## aluminum nitride (AlN), Ca on the Al site
r²SCAN with HSE06 band edges + a polaron self-interaction correction results
remark: such peaks were too low in GaN; this method missed its lab check on levels
emission maximum assuming radiative electron capture by a center of charge 0: 3.43 eV

## SiO₂ glass of ordinary density modelled by the bond-switching method, one triplet O2 molecule, at the bottleneck of one simulation cell, in a ring of 7 Si and 7 O, centered 2.46 Å from the nearest atom of the unperturbed glass, shortest O–O contact 2.52 Å
rev-vdW-DF2 on r²SCAN+rVV10 geometries results
remark: the same calculation in r2SCAN+rVV10 missed its lab check on average over such films; the glass is a bond-switching model; the search can miss sites where the gas takes an electron or reacts
percolation barrier for permeation through the glass, measured from the free gas: 0.57 eV

## bare cubic TaN(100), distorted, N atom (in C2H6N; bonded to 2 C, and to Ta of the surface) of reacted SiMe3(NMe2) (split into C3H9Si (on N) and C2H6N (on Ta)), coverage 0.65 per nm²
r²SCAN ΔSCF on r²SCAN+rVV10 geometries results
remark: not checked against measurements; the thin slab distorts; the surface is metastable, as it has a lower form; the slab is probably too thin, so it may be 0.4 eV off; other products may be lower
N 1s binding energy plus the adsorbate-free surface's work function, minus the 1s binding energy of N bonded to 2 C and one Si in gas-phase Me3SiNMe2: -2.31 eV
N 1s BE shift (initial-state only, adsorbate-free surface WF added, vs. N bound to 2 C and Si in TMSDMA gas): 0.21 eV
N 1s binding energy shift due to final-state screening (reference: nitrogen attached to 2 C and one Si in an isolated SiMe3(NMe2) molecule, after addition of the work function of the surface without adsorbate): -2.52 eV

## bare TiN(100), reaction [CH3O]* + Ru(PhEt)(Et-chd) → [CH3O]Ru(PhEt)* + Et-chd (Ru(PhEt)(Et-chd) = (1-ethyl-1,4-cyclohexadiene)(ethylbenzene)ruthenium) at a full inhibitor layer of trimethoxy(propyl)silane (bound by Si(nPr)(OMe)3 → SiC5H13O2* + CH3O*; 1.7 per nm²), 1.78 nm² cell
r²SCAN+rVV10 results
remark: not checked against measurements; a spectator ligand has slipped on or left its metal; from a constrained structure, not a true saddle
ETS relative to the separated reactants: 1.72 eV

## gaseous ScCl2(OEt), name: dichloro(ethoxo)scandium
r²SCAN-D4//ωB97X-D3(BJ) results
remark: not checked against measurements
ionisation energy (vertical): 9.87 eV
adiabatic ionization energy (AIE): 9.50 eV
vertical electron affinity: 1.02 eV
adiabatic EA: 1.25 eV
anion vertical electron detachment energy (VEDE): 1.47 eV

## ethylenediamine-promoted Si–Ge bond hydrolysis of the SiGe cluster model SiH₂(GeH₃)-GeH₃ in water, 3 extra explicit H2O, [etchant] = 1 M, associative pathway
ωB97M-V/SMD//B3LYP-D4 results
remark: this method missed its lab check; no saddle was found, so a constrained structure stands in for it
relative free energy of TS2 at 25 °C (Si-Ge cleavage, separated reactants taken as zero): 53.4 kJ/mol

## niobium in place of an tungsten atom in amorphous WN, site-averaged
RPBE on r²SCAN geometries results
remark: not checked against measurements; a learned potential made the glass
substitutional formation energy referenced to bulk Nb and bulk W: -1.52 eV

## iridium (Ir), Rh on a lattice site
DFT-PBEsol results
remark: this method missed its lab check
defect relaxation volume: -0.6 Å³
formation energy sensitivity to equibiaxial tensile strain in the (111) plane, ∂E_form/∂ε: 21 meV/%
dE_f/dε (uniaxial stress ∥ [100], tensile ε > 0): 6 meV/%

## amorphous HfO₂ surface with an OH density of 6.7 nm⁻², reaction [C4H4N]* + HfCp(NMe2)3 → NMe2* + [C4H4N]Hf(C5H5)(NMe2)2 (HfCp(NMe2)3 = (cyclopentadienyl)tris(dimethylamido)hafnium) at a full inhibitor layer of pyrrole (bound by pyrrole + OH* → C4H4N* + H2O; 3.3 per nm²), less one molecule per cell,, at a gas pressure of 10 Pa, in a 1.19 nm² simulation cell
transition-state theory on r²SCAN+rVV10 results
remark: not checked against measurements; from a constrained structure, not a true saddle; one patch of a glass that a learned potential made; with estimated vibrations
log10(net TOF / s⁻¹) at 150 °C, without competing reactions: -3.9
log10(net TOF / s⁻¹) at 250 °C, without competing reactions: -3.8
log10(net TOF / s⁻¹) at 350 °C, without competing reactions: -4.0

## diamond cubic Si in Fd-3m, Pt on Si's site next to interstitial C, charge +1, spin 1/2, about Cs symmetry, nucleus: Si with 4 Si at 2.32 to 2.36 Å, 3.29 Å from the atom with the most spin, mean of 2 alike
PBEsol on HSE06 geometries results
remark: the isotropic part lacks core polarization
Si-29 contact hyperfine constant: -44.4 MHz
b(²⁹Si) (A∥ = a + 2b): -5.42 MHz

## second transition state in the aqueous cleavage of the Si-O bond of Si(OSiH3)2(CH3)-OSiH3 (a cluster model of a low-k organosilicate) by OH⁻ with N(CH3)4⁺, 3 further explicit waters, etchant at 1 mol/L, its parts already together, associative path; at this point: Si-O breaks
B3LYP-D4/C-PCM results
silicon–oxygen separation along the bond to the leaving group: 2.332 angstrom
magnitude of the unstable-mode frequency: 139 cm-1

## 8-cation-layer free-standing (112̄0) slab of hexagonal wurtzite ZnO (P63mc), bare surfaces
r²SCAN+rVV10 results
remark: not checked against measurements
surface energy per unit area (mean of both faces): 1.35 J m-2
E − E_bulk(wurtzite, P63mc): 306.6 meV per cation
magnitude of the vacuum-level step across the film: 0.01 eV

## reaction CuI* + Al* → AlI* + Cu* on Cu(111)
r²SCAN+rVV10//rev-vdW-DF2 results
remark: the same calculation in rev-vdW-DF2 missed its lab check; close to its periodic image, so may depend on the cell's size; a lower minimum lies just before the saddle; the top lies below the separated reactants or products
reaction barrier referenced to the separately adsorbed reactants: -0.16 eV

## wurtzite-type GaN with magnesium substituted on 8.33% and titanium on 8.33% of the cation sites, zero stress, one Ga₄₀Mg₄Ti₄N₄₈ SQS supercell, coherent switching path through the planar layered-hexagonal structure
r²SCAN+rVV10 results
remark: this method missed its lab check; real films switch at far lower fields
intrinsic coercive field from the maximum slope of the switching path, forward: 33.2 MV/cm
intrinsic coercive field for backward switching, from the steepest slope of the energy path: 32.0 MV/cm

## the gas-phase reaction Zn(OiPr)2 + NH3 → Zn(NH2)(OiPr) + iPrOH
PBE0-D3(BJ) results
imaginary frequency of the transition state (absolute value): 1078 cm-1
N···H separation in the TS structure for the bond undergoing scission: 1.311 angstrom
Zn···O separation in the TS structure for the bond undergoing scission: 2.038 angstrom
transition-state O-H bond length (bond being formed): 1.197 angstrom
transition-state Zn-N bond length (bond being formed): 1.953 angstrom

## 4H-SiC in P63mc, Mg on C's site, 4H polytype, quasi-cubic (k) C site, neutral, Mg relaxed off the site, like an interstitial beside a vacancy, 1e20 defects/cm³
r²SCAN + T-matrix and Boltzmann transport results
remark: this method missed its lab check
average phonon-defect relaxation rate 1/τ at 2 THz, force-constant change only: 0.59 ns⁻¹
average phonon-defect relaxation rate 1/τ at 3 THz, force-constant change only: 3.7 ns⁻¹
average phonon-defect relaxation rate 1/τ at 4 THz, force-constant change only: 17 ns⁻¹
average phonon-defect relaxation rate 1/τ at 6 THz, force-constant change only: 240 ns⁻¹
average phonon-defect relaxation rate 1/τ at 8 THz, force-constant change only: 210 ns⁻¹
average phonon-defect relaxation rate 1/τ at 12 THz, force-constant change only: 230 ns⁻¹

## rhodium (Rh) in Fm3̄m, #225, (111) cleavage through a layer of substitutional Be on Rh sites, Be areal density 4.0 nm⁻², i.e. 1 per 4 in-plane primitive cells, uncharged cell, interlayer spacing 2.19 Å at the cut
DFT-r2SCAN results
remark: not checked against measurements
change in work of separation per Be solute atom vs. the undoped crystal, without surface relaxation: 0.05 eV
maximum traction under rigid separation: 34.3 GPa
relative change in cohesive strength (peak traction) vs. the pure crystal: -0.7 %

## disilicon dinitride oxide (Si₂N₂O) in Cmc2₁, #36, defect pair of C on the N site and H in an interstitial position, charge -1, spin 1/2, about C1 symmetry, nucleus: Si with 1 O at 1.64 Å, 2 N at 1.73 to 1.74 Å and 1 C at 1.77 Å, 2.21 Å from the atom with the most spin
DFT-HSE06 results
remark: this charge is never the stable one; the isotropic part lacks core polarization
Si-29 contact hyperfine constant: -8.76 MHz
b(²⁹Si) (A∥ = a + 2b): -2.24 MHz

## OH/NH-covered β-Si₃N₄(0001), with 6.0 OH nm⁻² and 6.0 NH nm⁻², reaction O-H* + Hf(MeCp)2Me(OMe) → O-Hf(MeCp)2(OMe)* + CH4 (Hf(MeCp)2Me(OMe) = methoxo(methyl)bis(methylcyclopentadienyl)hafnium), surface cell area 1.50 nm²
r²SCAN+rVV10 results
remark: the slab has a lower form
r(Hf–O) for the bond formed, product structure: 2.06 angstrom

## a-InGaZnO₄ at a low density of 5.53 g/cm³, H atom (neighbours Zn at 1.75 Å (which has 2 O), Zn at 1.77 Å (3 O); nearest O at 2.61 and 2.91 Å) at an O vacancy holding two H (charge +1; as two H on metals; the missing O was bonded to 1 Ga and 2 Zn; nearest metals Zn at 1.8 Å, Ga at 2.2 Å, Zn at 2.5 Å, Zn at 3.3 Å and Ga at 3.7 Å)
DFT-r2SCAN results
remark: a learned potential made the glass; the structure isn't a minimum in HSE06; this form is never the stable one in HSE06
atomic s spin population ρs in the PAW sphere: 0.113 electrons

## clean Ru(0001), ordered monolayer of the amine C12H27N (R-NH2 → RNH2*, R = dodecyl), Γ = 3.97 molecules nm⁻², 1/cell
rev-vdW-DF2 results
remark: this kind of calculation missed its lab check
ML thickness (top atom of uncoated substrate to top atom of film, leaving out H): 12.4 angstrom

## isolated Ca⁰–Ag⁰ atom pair, lowest electronic state found, relative to the separated-atom limit
scalar-relativistic r²SCAN results
remark: not checked against measurements
pair potential V(r) at r = 0.25 Å: 9756.4 eV
pair potential V(r) at r = 0.3 Å: 6502.7 eV
pair potential V(r) at r = 0.35 Å: 4378.7 eV
pair potential V(r) at r = 0.4 Å: 3063.9 eV
pair potential V(r) at r = 0.45 Å: 2215.0 eV
pair potential V(r) at r = 0.5 Å: 1642.2 eV

## F⁻ formation via the gas-phase ion-pair process SF + e → F⁻ + S⁺ + e
CCSD(T)//ωB97X-D3(BJ) results
remark: not checked against measurements
thermochemical threshold at 0 K: 10.45 eV

## WS₂ monolayer on a polar CuInP₂S₆ monolayer, 2×2 on 1×1, polar layer lattice-matched by strain and polarized toward WS₂, contact on its copper side
optB86b-vdW results
remark: not checked against measurements
vacuum-aligned VBM (upper-side vacuum): -5.892 eV
CBM vs. vacuum (top surface): -4.779 eV

## an O vacancy in amorphous Ga-Zn oxide (Ga:Zn = 1:5), 150-atom sample no. 7, Fermi level at the conduction band minimum, against ½O2
DD-PBE0 results
remark: a learned potential made the glass; not checked against measurements
E_f at the most stable site (q = 0): 2.76 eV

## clean Mo(110), reaction BuSH → C4H9S* + H* (BuSH = butanethiol), at a gas pressure of 10 Pa, in a 1.12 nm² simulation cell
transition-state theory on r²SCAN+rVV10 results
remark: this method missed its lab check on sticking probabilities; with estimated vibrations
Arrhenius activation energy of the reaction from the adsorbed state at 250 °C: 0.13 eV
log10 of the frequency factor for reaction of the adsorbed molecule in s⁻¹ at 250 °C: 12.3
base-10 logarithm of the unimolecular rate constant from the adsorbed state in s⁻¹ at 250 °C: 11.1
log10 kr (reverse reaction, kr in s⁻¹) at 250 °C: -5.9
log10 of the reactive sticking coefficient at 250 °C: 0.0

## single In dopant replacing a host atom 2.2 Å under the Nb(110) surface
RPBE on rescaled rev-vdW-DF2 geometries results
remark: the same calculation in rev-vdW-DF2 missed its lab check on pure metals
energy change on replacing one niobium atom with indium drawn from gaseous InH₃ less 3/2 H₂, the removed atom going to solid niobium: -1.28 eV
segregation energy relative to the equivalent site 4.6 Å below the surface (negative if this site is favored): 0.49 eV

## gas-phase reaction PtHMe(cod) → Pt(cod) + CH4, cod: 1,5-cyclooctadiene
r²SCAN-D4//PBE0-D3(BJ) results
remark: not checked against measurements
reaction enthalpy change, ΔH_rxn (298 K): 182.2 kJ/mol

## short-circuited NiAl(001)/wz-AlN(0001)/NiAl(001) heterostructure with each electrode terminated by its Ni plane, 8-cation-layer film, NiAl (CsCl structure) strained to the film lattice, abrupt monodomain model, polarization pointing from the first layer to the last
r²SCAN+rVV10 results
remark: not checked against measurements; the electrode is strained by up to 6.0%
out-of-plane polar shift between the cation and anion sublattices at cation layer 1: 0.55 angstrom
out-of-plane polar shift between the cation and anion sublattices at cation layer 2: 0.58 angstrom
out-of-plane polar shift between the cation and anion sublattices at cation layer 3: 0.58 angstrom
out-of-plane polar shift between the cation and anion sublattices at cation layer 4: 0.58 angstrom
out-of-plane polar shift between the cation and anion sublattices at cation layer 5: 0.58 angstrom
out-of-plane polar shift between the cation and anion sublattices at cation layer 6: 0.58 angstrom

## clean W(110), F atom (bonded to W of the surface) of reacted hexafluorobutadiene (split into 3 × F (on W) and C4F3 (on W)), adsorbed at a surface density of 0.88 × 10¹⁴ per cm²
r²SCAN on r²SCAN+rVV10 geometries results
remark: other products may be lower
ground-state q_Bader(F): -0.62 e
QTAIM charge of F in the presence of the core hole, including the hole's charge: 0.00 e
adsorbate's uptake of Bader electrons in response to core ionisation (overstates the charge transfer): 0.48

## reaction SiH₂(NiPr₂)(g) → SiH₂(g) + NiPr₂(g)
PBE0-D3(BJ)//ωB97X-D3(BJ) results
remark: not checked against measurements
dissociation energy at 0 K: 3.02 eV

## interstitial O defect in a metal/orthorhombic Hf₀.₅Zr₀.₅O₂/metal sandwich with W(001) as both electrodes, interface #2, 1.6 Å from the electrode's outermost atomic layer, 7.5×10¹³/cm²
DFT-PBEsol results
remark: one site in one model
number of electrons transferred from the defect to the electrode (Bader): -0.89
Bader effective charge of the O atom (negative = electrons gained): -1.27 e